First-principles data

We ran MS-B86bl on a neutral platinum-on-zinc antisite in tetragonal HfRhPtZn (space group I-4m2, #119) (32-atom cell, from the pure elements) (remark: doubtful: it includes the strain energy of another functional's geometry) and found that its defect formation enthalpy ΔH_f is -0.17 eV.